| crystal | system | functional | remark | result |
|---|---|---|---|---|
| single N2 molecule on free-standing 1L h-BN with a triangular N-centred four-atom vacancy whose 6 edge atoms are replaced by O | permeation TS | r2SCAN+rVV10 | - | distance of its centre of mass from the sheet's mid-plane 0.01 Å; lateral distance of its centre of mass from the defect's centre 0.01 Å; acute angle between the molecule's axis and the sheet's normal 5 degrees; Bader charge of the molecule -0.01 e; shortest distance from the molecule's N to the sheet's O 2.63 Å; N-N bond length in the molecule 1.095 Å |
| one H2O molecule on free-standing graphene with a divacancy whose 4 rim atoms are replaced by O | permeation TS | r2SCAN+rVV10 | - | distance of its centre of mass from the sheet's mid-plane 0.01 Å; lateral distance of its centre of mass from the defect's centre 0.23 Å; acute angle between the line from the molecule's O to the mean of its H and the sheet's normal 80 degrees; Bader charge of the molecule 0.01 e; shortest distance from the molecule's H to the sheet's O 1.64 Å; shortest distance from the molecule's O to the sheet's O 2.18 Å |
| one H2 molecule on free-standing monolayer 1H-MoS2 with one Mo vacancy | dissociated and chemisorbed | r2SCAN+rVV10 | one such state, which may not be the lowest | distance of its centre of mass from the sheet's mid-plane 0.00 Å; lateral distance of its centre of mass from the defect's centre 0.62 Å; Bader charge of the molecule's atoms together 0.11 e; shortest distance from the molecule's H to the sheet's S 1.36 Å; H-H distance between the molecule's formerly bonded atoms 2.622 Å; largest displacement of an atom of the sheet 0.10 Å |
| single O2 molecule on a pristine freestanding hexagonal SiO2 bilayer | permeation TS | r2SCAN+rVV10 | - | distance of its centre of mass from the sheet's mid-plane 1.90 Å; acute angle between the molecule's axis and the sheet's normal 0 degrees; Bader charge of the molecule -0.03 e; shortest distance from the molecule's O to the sheet's O 2.70 Å; shortest distance from the molecule's O to the sheet's Si 3.07 Å; O-O bond length in the molecule 1.225 Å |